formula  method  H-I distance (new bond in the second product) [Å]  H-I Mayer bond order (new bond in the second product)
reaction MoO₂I₂(g) + SiH₂Cl₂(g) → MoO₂(SiHCl₂)I(g) + HI(g)  ωB97X-D3(BJ)  1.61  0.99